First-principles data

PbHfS3 in Pnma / a fit to the RPA's screening (on r2SCAN's bands) / inverse screening length: 1.29 Å⁻¹
Ba2Sc2O5 in Ima2 / r²SCAN / G-modulus: 51 GPa / Young's modulus E: 131 GPa
NaBrF4 in I4/mcm / HSE06+D3 / calculated direct band gap: 5.02 eV / calculated energy gap including spin-orbit interaction: 4.99 eV / calculated density: 3.50 g/cm^3 / energy above the convex hull of competing phases: -50 meV/atom
In2S3 in I41md / r2SCAN+rVV10 / net magnetic moment μ: 0.00 μB per atom